LuScAl4S8 [C2/m] by HISS -> theoretical band gap 0.00 eV
Bi₂O₃ [P4̄2₁c, #114] by DD-r2SCANH -> theoretical band gap 3.16 eV; vs expt.: band gap 2.58 eV (β, tetragonal)
AlCdCuS₃ [Cm, #8], -2% isotropic strain within the (001) plane by r²SCAN -> theoretical band gap 1.10 eV
TlSbF₆ [R3̄m, #166] by r2SCAN0 -> theoretical band gap 6.64 eV
RhIrNb₂ [P4/mmm, #123] by WC -> theoretical band gap 0.00 eV
bromellite (BeO), -2% isotropic strain within the (101̄0) plane by DD-RSH-CAM -> theoretical band gap 12.26 eV; vs expt.: unstrained BeO (P63mc): band gap 10.6 eV
AlSiP [Cm, #8] by r2SCAN+D3(BJ) -> theoretical band gap 1.25 eV
Ag2ZnPbTe4 [I-42m], at 3 GPa by PBEsol+D3(BJ) -> theoretical band gap 0.00 eV